Simulation summary

compound; space group; case; theory; remark; result
H_i defect in amorphous Ga-Sn oxide, cation ratio Ga:Sn = 1:1; -; total charge -1, hydroxyl O with neighbours Ga (1.83 Å) and Sn (2.11 Å), 1.8 Å between H and the next O; DFT (r2SCAN); "a learned potential made the glass; this method's wavenumbers just missed their lab check"; "harmonic O-H stretching frequency 3589 cm-1; O–H bond distance 0.971 Å; net Bader charge of H 0.64 e"
WN (tungsten mononitride); Pm-3m, no. 221; migration of the Br interstitial, Br replacing N at rest, the N atom kicked out, gas reference HBr and H2 at 1 bar each, dilute, no compounds formed; r2SCAN + harmonic transition-state theory; "not checked against measurements; the lowest interstitial has a host atom off its site, which may take a high barrier to reach; in the undisturbed crystal it would dissolve less, bind to vacancies much more strongly and perhaps move faster; the small cell strains the interstitial, raising its energy; one saddle of the network is mostly a move of host atoms, with an assumed prefactor; a lower path may have been missed"; "log10 P (permeability in atoms/m/s, T = 100 °C) -132.7; log10 P (permeability in atoms/m/s, T = 400 °C) -66.3; log10 P (permeability in atoms/m/s, T = 800 °C) -35.5"
amorphous 3:2:1 indium-gallium-zinc oxide; -; O atom (bonded to 3 Ga at 1.87 to 1.93 Å), defect-free, melt-quenched sample 6; HSE06 on r2SCAN geometries; "such values missed their lab check; a learned potential made the glass"; ¹⁷O quadrupole coupling constant (C_Q) 5.81 MHz
TiSi (titanium monosilicide); Pnma, no. 62; S at a vacancy trap on the Ti sublattice, 1 Si and 4 Ti around the S atom, Si of the host moved out of lattice position; DFT (r2SCAN); -; "nearest S–Si separation 2.20 Å; nearest S–Ti separation 2.51 Å; distance from S to the nearest ideal Si lattice site (vacant) 1.21 Å; d(S–nearest vacant Ti site) 1.4 Å"
HCHO(ads) → HCO(ads) + H(ads) on Si-terminated Mo5Si3(110); -; -; rev-vdW-DF2; not checked against measurements; ΔEr (each adsorbed species calculated separately) 0.27 eV
heavily thallium-doped 3C-SiC (F-43m, doping concentration 3.0×10²¹ cm⁻³, 6.25% C-site substitution); -; periodic charge-neutral doping, pristine r2SCAN lattice constants, SOC not included; DFT (r2SCAN); not checked against measurements; "total moment μ_tot per dopant 0.31 μB; Tl magnetic moment 0.06 μB; magnetic moment on the nearest neighbors of Tl 0.05 μB"
OH-terminated α-cristobalite SiO2(101) bearing 4.9 single Si–OH groups per square nanometer; -; "C atom (in C4H9O2Sb; bonded to 3 H and C; one of 2 alike) of the adsorbed product of the step O-Sb(OEt)2* + H → O-Sb(OEt)(OCHMe)* + H2 (earlier: Sb(OEt)3 binds at O-H and loses OEt as EtOH), adsorbed at an areal density of 0.61/nm²"; r2SCAN ΔSCF on r2SCAN+rVV10 geometries; "its lab check passed, but had no case like this; the product may have lower forms; less sure, as electrons probably drifted into a level that the hole pulls down"; C 1s binding energy (referenced to the vacuum level of the adsorbate-free surface, calibrated to one measured line) 290.19 eV
wurtzite GaN; P63mc; Ca on Ga's site next to Fe on Ga's site, charge 0, spin 2, about Cs symmetry, nucleus: Ga with 4 N at 1.93 to 1.98 Å, 3.13 Å from the atom with the most spin, mean of 2 alike; r2SCAN on HSE06 geometries; "the isotropic part lacks core polarization; in a test radical the isotropic part was over 25% off the all-electron value"; "A_iso(⁶⁹Ga) 10.7 MHz; b(⁶⁹Ga) (axial hf term, A∥ = a + 2b) 0.81 MHz"
the reaction NH3* → NH2* + H* on Mo(321) precovered with 1.8 acac per nm²; -; 1.67 nm² cell, acac: acetylacetonate; r2SCAN+rVV10//rev-vdW-DF2; "not checked against measurements; the layer has a lower arrangement that the search missed"; ΔEr (each adsorbed species calculated separately) -1.66 eV
amorphous oxide of Ga and Zn in the atomic ratio 1:1; -; "O atom (bonded to 2 Ga and 1 Zn; 3.69 Å from the defect) at an O vacancy (charge +2; the missing O was bonded to 2 Ga and 1 Zn; nearest metals Ga at 2.0 Å, Ga at 2.1 Å, Zn at 2.1 Å, Ga at 2.2 Å and Ga at 3.2 Å)"; DFT (r2SCAN); "not checked against measurements; a learned potential made the glass; includes a lasting rearrangement of the glass; without the cell's charged background, about 0.2 eV higher per unit of positive charge; with the core hole its sign may differ"; "O 1s XPS binding energy shift (initial-state approximation) referenced to the mean of all O sites in the defect-free film 0.05 eV; O 1s BE shift (initial state only, same atom, defective minus pristine) 0.07 eV"
ordered In0.25Al0.75P; P-43m, no. 215; substitutional Cl impurity at the P site, ordered alloy; r2SCAN with HSE06 band edges; a further charge may be stable; "highest stable defect charge state 2 e; lowest stable net charge 0.00 e"
CaF2 (calcium difluoride); Fm-3m, no. 225; substitutional O impurity at the F site, spin state with total moment 0 μB for defect charge +1 and 1 μB for defect charge 0; DFT (r2SCAN); "one vibration describes it poorly; such values missed their lab check"; "1D effective phonon energy ħΩ, charge +1, +1/0 CCD 65 meV; S (q = 0, from the q = +1 geometry) 160; 1D effective phonon energy ħΩ, charge 0, +1/0 CCD 30 meV; PL band width W(0 K) for electron capture by the +1 state 1.26 eV"
ordered GeSe0.25S0.75; P-1, no. 2; substitutional Si impurity at the S site, ordered compound, not a random alloy, Wyckoff site 2i, 3 × Ge at d_avg = 2.44 Å; hybrid DFT (HSE06); a charge may not be stable; "(4+/2+) transition level above the valence band 0.11 eV; (4+/2+) transition level below the conduction band 1.53 eV; (2+/+) double donor level above the valence band 0.33 eV; (2+/+) double donor level below the conduction band 1.31 eV; (+/0) donor level above the valence band 0.36 eV; (+/0) donor level below the conduction band 1.27 eV"
monoclinic hafnium dioxide; P21/c, no. 14; Ta–Al defect pair (Ta_Hf–Al_Hf), charge 0, atom: O with 1 Al at 2.02 Å, 1 Ta at 2.05 Å and 1 Hf at 2.13 Å, 2.0 Å from the defect; r2SCAN ΔSCF; such values missed their lab check; "ΔEB(O 1s) relative to the same site in the perfect lattice 0.04 eV; O 1s core-level binding energy shift relative to the average over O sites in the perfect crystal -0.20 eV; initial-state contribution to the O 1s core-level shift relative to the same site in the perfect crystal 0.15 eV; final-state contribution to the O 1s core-level shift relative to the same site in the perfect crystal -0.11 eV"
a shorted capacitor of tetragonal (P4mm) PbZr0.5Ti0.5O3 (001) between Pd(001) electrodes; -; 16 cation planes thick, ending in (Zr,Ti)O2 below and PbO above, ordered alloy, fcc Pd strained to fit the film, single domain, at the top electrode; TASK on r2SCAN+rVV10 geometries; "the same calculation in r2SCAN+rVV10 missed its lab check; sensitive to the k-mesh; sensitive to spin; an interface reacted; includes any change in the interface's bonding"; ΔφBn on switching P from pointing toward the electrode to pointing away from it -0.32 eV
the reaction AlH3(N(CH3)3)* → AlH3* + N(CH3)3* on Al/Ru-terminated RuAl(110); -; -; harmonic transition-state theory on optB88-vdW//rev-vdW-DF2; "the same calculation in rev-vdW-DF2 missed its lab check on barriers; it probably has a faster way to split"; "log10 of the forward rate constant in s⁻¹ at 200 °C 6.9; log10 of the forward rate constant in s⁻¹ at 300 °C 8.2; log10 of the forward rate constant in s⁻¹ at 400 °C 9.0; log10(k_rev/s⁻¹) at 300 °C, per site at unit coverages 9.1; log₁₀ of the surface reaction probability per collision from the gas phase at 300 °C 0.0"